| compound | space group | system | method | remark | result |
|---|---|---|---|---|---|
| amorphous Al2O3 with 7.2 OH per nm² | - | reaction WF6 → WF5* + F*, 1.11 nm² cell | r²SCAN+rVV10 | one patch of a glass that a learned potential made; other bonds change too; the saddle may be that of another motion; the slab has a lower form | Bader charge of the reacting Al atom at the transition state 2.62 e; Bader charge of the reacting O atom at the transition state -1.15 e; Bader charge of the reacting W atom at the transition state 3.40 e; Bader charge of the reacting F atom at the transition state -0.87 e |
| bare Ru(0001) | - | reaction [C5H5N]* + Ru(chd)(CO)3 → [C5H5N]Ru(chd)(CO)2* + CO (Ru(chd)(CO)3 = tricarbonyl(1,3-cyclohexadiene)ruthenium) at a full inhibitor layer of pyridine (bound by pyridine → pyridine*; 2.5 per nm²), 1.57 nm² cell, gas at 10 Pa | transition-state theory on rev-vdW-DF2//r²SCAN+rVV10 | not checked against measurements; with estimated vibrations | log10 of the rate constant of the reaction from the adsorbed state in s⁻¹ (250 °C) -5.1 |
| amorphous SiO2 with 4.1 OH per nm² | - | TaCl5 adsorbed on a full inhibitor layer of (dimethylamino)trimethylsilane (bound by SiMe3(NMe2) + H* → SiC3H9* + C2H7N; 2.8 per nm²), 1.45 nm² cell | transition-state theory on ωB97M-V//r²SCAN+rVV10 | not checked against measurements; one patch of a glass that a learned potential made; the slab has a lower form; with estimated vibrations | log10 of the rate constant of molecular desorption in s⁻¹ (250 °C) 12.1; log10 of the rate constant of molecular desorption in s⁻¹ (400 °C) 13.1 |
| gaseous RhCp(NMe3) | - | name: (cyclopentadienyl)(trimethylamine)rhodium | binary-encounter-Bethe (BEB) theory on Hartree-Fock orbitals with an ωB97M-V threshold | not checked against measurements; Hartree-Fock's electronic state may differ from DFT's | electron-impact ionization rate coefficient (Maxwellian electrons, kT = 2 eV) 2.3e-15 m³/s; electron-impact ionization rate coefficient (Maxwellian electrons, kT = 3 eV) 1.1e-14 m³/s; electron-impact ionization rate coefficient (Maxwellian electrons, kT = 5 eV) 5e-14 m³/s; electron-impact ionization rate coefficient (Maxwellian electrons, kT = 10 eV) 2.1e-13 m³/s |
| gaseous ZnCl2(PH3)⁺ | - | doublet, in loosely held pieces, cation of: dichloro(phosphine)zinc | ωB97X-D3(BJ) | DFT may falsely share the charge between the ion's pieces | Hirshfeld charge on the Zn atom 0.64 e; least positive Hirshfeld charge on one Cl atom -0.20 e; most positive Hirshfeld charge on one Cl atom -0.08 e; Hirshfeld spin population on the Zn atom 0.01; lowest Hirshfeld spin population on one Cl atom 0.00; highest Hirshfeld spin population on one Cl atom 0.26 |
| gas-phase electron–NH2Cl collision process yielding the NHCl⁺ fragment ion, a neutral H atom and 2 free electrons | - | - | B2GP-PLYP-D3(BJ)//ωB97X-D3(BJ) | not checked against measurements; a ground state's spin is unsure | thermochemical threshold energy at 0 K 14.22 eV |
| Mg4Rh7As6 | Im-3m, No. 229 | cell and coordinates from the r²SCAN meta-GGA | PBEsol + Boltzmann transport with a constant mean free path | not checked against measurements | transverse orbital magnetoresistance Δρ/ρ (averaged over three axes, with field times mean free path at 100 T nm) 3.5 %; transverse orbital magnetoresistance Δρ/ρ (averaged over three axes, with field times mean free path at 1000 T nm) 65 %; longitudinal orbital magnetoresistance Δρ/ρ (averaged over three axes, with field times mean free path at 100 T nm) 1.4 %; longitudinal orbital magnetoresistance Δρ/ρ (averaged over three axes, with field times mean free path at 1000 T nm) 22 % |
| inward transport of atomic sulfur at the RuAl (100) facet terminated by aluminum | - | 1.4 S atoms/nm², from the lowest-energy site within 2.15 Å below the surface to the lowest-energy site at a depth of 2.15–4.3 Å | RPBE on rescaled rev-vdW-DF2 geometries | not checked against measurements; a host atom moved far off its site; metastable, as a structure with a displaced host atom lies over 1 eV lower; the saddle leads to a state with a displaced host atom | overall barrier (without zero-point energy) 1.04 eV |
| the reaction MoCl4(g) + 2 HCHO(g) → Mo(s) + 2 CO(g) + 4 HCl(g) | - | - | ωB97M(2) with measured sublimation enthalpies | the same calculation in ωB97M-V missed its lab check | reaction enthalpy at 298 K -0.36 eV |
| rhodium | Fm-3m, No. 225 | Au–vacancy pair, at the global minimum of its migration energy profile | DFT (r2SCAN) | the same calculation in PBEsol missed its lab check | lowest principal value of the elastic dipole (positive if it expands the crystal) -3.3 eV; middle principal value of the elastic dipole (positive if it expands the crystal) -2.3 eV; highest principal value of the elastic dipole (positive if it expands the crystal) -1.7 eV |
| amorphous InZnO_x (In/Zn = 1/3) | - | O atom (bonded to 1 In and 3 Zn; 3.51 Å from the defect) at interstitial H (charge +1; as a hydroxyl; nearest metals Zn at 2.5 Å, Zn at 2.5 Å, Zn at 2.5 Å, Zn at 2.6 Å and Zn at 2.7 Å) | HSE06 on r²SCAN geometries | such values missed their lab check; a learned potential made the glass; the sign means little, as η is near 1 | quadrupole coupling C_Q of ¹⁷O -1.77 MHz |
| InGaZnO4 in a low-density amorphous state at 5.53 g/cm³ | - | O atom (neighbours Ga at 1.81 Å (which has 4 O), Zn at 1.92 Å (4 O), In at 2.17 Å (4 O); 3.32 Å from the defect) at an O vacancy (charge 0; the missing O was bonded to 2 In and 1 Ga; nearest metals In at 1.5 Å, Ga at 1.7 Å, In at 2.5 Å, Zn at 3.2 Å and In at 3.5 Å) | r²SCAN ΔSCF | not checked against measurements; a learned potential made the glass | core-level O 1s binding-energy shift (relative to its element's mean in the defect-free film) 0.20 eV |
| Sr–Sb pair (neutral atoms, isolated) | - | lowest-energy state found, with respect to the isolated atoms | scalar-relativistic PBE0 | not checked against measurements | interaction energy (0.7 Å apart) 979.7 eV; interaction energy (0.8 Å apart) 591.9 eV; interaction energy (0.9 Å apart) 369.7 eV; interaction energy (1 Å apart) 241.0 eV; interaction energy (1.1 Å apart) 162.6 eV; interaction energy (1.2 Å apart) 111.9 eV |
| Cl_O defect in a-In-Ga-Zn-O with a cation ratio of In:Ga:Zn = 1:3:6 | - | at an O site originally bonded to In at 2.12 Å, Zn at 2.15 Å, In at 2.29 Å, In at 2.41 Å, Fermi level at the conduction band minimum, against ½Cl2 and ½O2 | HSE06 (relaxed in HSE06) | a learned potential made the glass; not checked against measurements; one site in one model; includes a lasting rearrangement of the glass | formation energy (charge +1) 0.77 eV |
| the aqueous cleavage of the Si-Ge bond of Si(GeH3)(OH)2-GeH3 (a cluster model of SiGe) by H2F3⁻ | - | 3 further explicit waters, etchant at 1 mol/L, associative path | PBE0-D3(BJ)/SMD//B3LYP-D4 | this method missed its lab check | Gibbs energy of the third intermediate relative to the separated reactants (with the bond broken and a new group on the center, 25 °C) 21.4 kJ/mol; Gibbs energy of the fourth transition state relative to the separated reactants (5 H transfers, 25 °C) 28.2 kJ/mol; Gibbs energy of the product complex relative to the separated reactants (25 °C) -80.5 kJ/mol |
| amorphous In-Zn oxide (In:Zn = 1:1) | - | O atom (bonded to 3 In and 1 Zn; 3.93 Å from the defect) at an O vacancy holding two H (charge 0; as two H on metals; the missing O was bonded to 4 In; nearest metals In at 2.1 Å, In at 2.2 Å, In at 2.2 Å, In at 2.3 Å and Zn at 3.5 Å) | DFT (r2SCAN) | such values missed their lab check; a learned potential made the glass | quadrupole coupling C_Q of ¹⁷O 1.57 MHz; field-gradient asymmetry η 0.12 |
| the product complex of the gas-phase ligand exchange AlF3 + SiCl4 → AlClF2 + SiCl3F | - | singlet | ωB97X-D3(BJ) | - | entropy at 298 K and 1 bar relative to the separated reactants -133.1 J/(mol K); total Hirshfeld charge on the first reactant's atoms -0.13 e |
| wurtzite aluminum nitride | - | substitutional Co on the Al site, defect charge -1, spin magnetic moment 3 μB | DFT-PBEsol | - | distance from Co to N (the 3 nearest N) 1.99 Å; stretching force constant between Co and N (the 3 nearest N) 5.8 eV/Å²; distance from Co to N (the 4th nearest N) 2.00 Å; stretching force constant between Co and N (the 4th nearest N) 5.2 eV/Å² |
| wurtzite GaN with Zn on 33.3% of the cation sites and Nb on 16.7% of the cation sites | - | stress-free, one quasi-random Ga24Zn16Nb8N48 cell, uniform polarization reversal through the layered hexagonal structure | r²SCAN+rVV10 | - | mean travel of the anions relative to the cations 1.215 Å; effective charge of an anion over its travel -3.01 e |
| gas-phase elimination of an atomic bromine anion from NiHBr⁻ to leave NiH | - | - | ωB97M-V//ωB97X-D3(BJ) | not checked against measurements | dissociation energy at 0 K 2.12 eV |
| SiH3SiHSiH3 adsorbed on the (131) surface of C54-phase TiSi2 with mixed Si/Ti termination (lattice parameters a < b < c) | - | - | rev-vdW-DF2 | - | shortest bond from adsorbate Si to surface Si 2.36 Å; shortest bond from adsorbate Si to surface Ti 2.64 Å; shortest bond from adsorbate H to surface Ti 1.84 Å; longest Si-H bond length within the adsorbate 1.67 Å; longest Si-Si bond length within the adsorbate 2.60 Å |
| amorphous GaZnO_x (Ga/Zn = 1/1) | - | O atom (neighbours Ga at 1.84 Å (which has 4 O), Ga at 1.86 Å (3 O), Zn at 2.02 Å (4 O); 3.1 Å from the defect) at an O vacancy (charge +1; the missing O was bonded to 2 Ga and 1 Zn; nearest metals Ga at 1.7 Å, Ga at 2.9 Å, Zn at 3.0 Å, Ga at 3.0 Å and Ga at 3.7 Å) | LAK on r²SCAN geometries | not checked against measurements; a learned potential made the glass; this form is never the stable one in HSE06 | isotropic ¹⁷O hyperfine coupling -75.8 MHz; principal ¹⁷O hyperfine value (smallest in size) -65.2 MHz; principal ¹⁷O hyperfine value (middle in size) -65.3 MHz; principal ¹⁷O hyperfine value (largest in size) -96.8 MHz |
| B-doped layered hexagonal Al0.67Sc0.33N (8.33% of cation sites, layers held flat) | - | pinned to the wurtzite polymorph's (0001) surface mesh, biaxial in-plane strain of +2%, cation disorder from a single Al28Sc16B4N48 SQS | r²SCAN+rVV10 | - | effective coordination number of N 3.3; mean bond length of N 1.859 Å |
| GeH2(OH)⁺ + OH + 2e⁻ channel in electron ionization of gas-phase GeH2(OH)2 | - | - | B2GP-PLYP-D3(BJ)//ωB97X-D3(BJ) | not checked against measurements | thermochemical threshold energy at 0 K 11.92 eV |
| interfacial Cl in the Cu(111)/Ta-TaN(0001) coincidence interface (Ta-terminated TaN, WC structure type) | - | 1 solute per 0.66 nm², 4:3 surface unit cell match, twist angle 30°, TaN strain -0.6% and -0.6% | DFT (r2SCAN) | not checked against measurements; an idealized interface, with no sites tried inside the TaN | segregation energy from a substitutional site in bulk Cu (negative if bound) (most stable site) -0.53 eV |
| gas-phase dissociation HfBr(NMe2)3 → HfBr(NMe2)2 + NMe2 | - | - | ωB97M-V//ωB97X-D3(BJ) | not checked against measurements | bond dissociation energy at 0 K 4.25 eV |
| amorphous In2O3 | - | O atom (bonded to 4 In; 3.36 Å from the defect) at interstitial H (charge -1; as a hydroxyl; nearest metals In at 2.2 Å, In at 2.4 Å, In at 2.5 Å, In at 3.0 Å and In at 3.4 Å) | LAK on r²SCAN geometries | such values missed their lab check; a learned potential made the glass; it may ionize in a larger cell; metals trap two of the electrons, and in HSE06 such forms are almost never as stable as charge +1 | quadrupole coupling C_Q of ¹⁷O -2.27 MHz |
| diamond cubic silicon | - | H interstitial neighboring substitutional Ge, total spin moment of 0 μB in the +1 charge state and 1 μB in the 0 charge state | HISS | one charge is never the lowest (negative U); such values missed their lab check | vertical emission energy if radiative (electron capture at charge +1) 0.15 eV; vertical photoionization energy (electron release from charge 0) 0.26 eV; vertical emission energy if radiative (hole capture at charge 0) 1.16 eV; vertical photoionization energy (hole release from charge +1) 1.27 eV |
| amorphous InGaZnO_x (In/Ga/Zn molar ratio 4/2/3) | - | O atom (bonded to 3 In; 3.08 Å from the defect) at interstitial H (charge +1; as a hydroxyl; nearest metals Zn at 2.3 Å, In at 2.6 Å, In at 2.6 Å, Zn at 2.6 Å and In at 3.0 Å) | DFT (r2SCAN) | such values missed their lab check; a learned potential made the glass; the structure isn't a minimum in HSE06; includes a lasting rearrangement of the glass | quadrupole coupling C_Q of ¹⁷O 4.63 MHz; field-gradient asymmetry η 0.33 |
| Pca21-phase Hf0.5Zr0.5O2 doped with 6.25% Al and 3.12% Ce (cation-site basis) and containing 1.56% compensating O vacancies (O-site basis) | - | stress-free, one SQS (Zr15Hf14Al2CeO63), homogeneous switching, polar layers become spacers and spacers become polar | DFT (LDA) | not checked against measurements | switching barrier 40.7 meV per formula unit; energy of the reversed state relative to the start, with the dopants left in place 14.1 meV per formula unit; spontaneous polarization (half the charge switched along c) 49.2 μC/cm² |
| Ti at the Σ11 (113)[1-10] STGB in fcc Al | - | areal solute density 1.08 atoms/nm² | DFT (r2SCAN) | this method missed its lab check | segregation energy from its most stable site in bulk Al (negative if bound) (most stable site) -0.08 eV |
| beta-gallium oxide | C2/m, No. 12 | substitutional Ti on the Ga site, octahedral Ga site, +1 charge state, free-carrier scattering neglected, directionally averaged | r²SCAN + T-matrix and Boltzmann transport | this method missed its lab check on dopants that give free carriers; the defect's scattering is probably a little low; the change in the bonds probably reaches beyond the atoms calculated | lattice thermal conductivity at 300 K (1e17 defects/cm³) 18.7 W/(m K); lattice thermal conductivity at 300 K (1e18 defects/cm³) 18.7 W/(m K); lattice thermal conductivity at 300 K (1e19 defects/cm³) 18.6 W/(m K); lattice thermal conductivity at 300 K (1e20 defects/cm³) 17.9 W/(m K); lattice thermal conductivity at 300 K (1e21 defects/cm³) 14.0 W/(m K) |